DFT results

| Crystal | Symmetry | Theory | DOS within ~0.2 eV of E_F [states/eV per atom] | Mean Fermi speed [10⁵ m/s] |
|---|---|---|---|---|
| α-Ti | P63/mmc | WC | 1.063 | 2.763 |